Computed values

At the r2SCAN on r2SCAN+rVV10 geometries level, a surface Mo atom (bonded to 2 O and 10 Mo, and to Mo of the adsorbate; 1.2 Å below the adsorbate-free surface's top heavy atom) beside the adsorbed product of the step MoO2Cl2 → MoO2Cl* + Cl* on (110) surface of molybdenum with a 2×1 superstructure of oxygen in threefold hollows at half-monolayer coverage (0.89 nm⁻² coverage) (remark: the product may have lower forms) shows a Bader atomic charge q(Mo) in the electronic ground state of 0.46 e and a Bader charge on core-ionised Mo, counting the hole's positive charge of -0.01 e.